Simulation summary

Q: What does r²SCAN give for ordered In0.5Ga0.5P (No. 65) (at 6 GPa)?
A: The calculated lowest direct bandgap is 1.397 eV.
In experiments on In0.5Ga0.5P (alloy, F-43m) at ambient pressure, the band gap is 1.9 eV (298 K, direct, random alloy (disordered Ga/In)).

Task: estimate the GGA-PBEsol result for ordered GdCoSi2.5Ge0.5 (No. 38).
Answer: average volume per atom 16 Å³ per atom